Computed values

With MACE-MPA-0 (machine-learned potential), we obtain for BAl$_{5}$N$_{6}$ (space group P3m1) a formation energy of -1.23 eV/atom.
With GGA-PBEsol, we obtain for NiPt (space group P$\bar{6}$m2) an intraband plasma energy for polarisation parallel to the c axis of 4.995 eV, a product of resistivity and electron mean free path, averaged over directions of 5.692 10⁻¹⁶ Ω m², an in-plane ρλ product of 5.437 10⁻¹⁶ Ω m² and a bulk resistivity × MFP, c direction of 6.279 10⁻¹⁶ Ω m².
Calculations on Mg16Sc6Co7 (space group Fm-3m) with GGA-PBE yield a magnetic moment per atom of 0.00 Bohr magnetons per atom.
With PBE+U, we obtain for Eu2Sn3Ge4 (space group Cmce) a V/N of 25.9 A^3/atom.
Calculations on hcp Re (space group P63/mmc) (-1.6% uniaxial strain along [1-100]) with LDA yield a DOS near E$_{F}$ (about ±0.2 eV) of 0.800 states/eV per atom.
Calculations on CoNi$_{4}$Si$_{10}$ (space group I4/m) (under 5 GPa) with SCAN yield a DOS near E$_{F}$ (about ±0.4 eV) of 0.190 states/eV per atom.
With GGA-PBE, we obtain for an atomically thin sheet of nickel monoxide (same cell size and shape as CuO) a work function φ of 5.01 eV.
Calculations on SrVO$_{2}$Se (space group P4/mmm) with PET-OMat-S (machine-learned potential) yield a lowest optical-branch frequency at the BZ center (negative for an imaginary mode) of -317.3 cm^-1.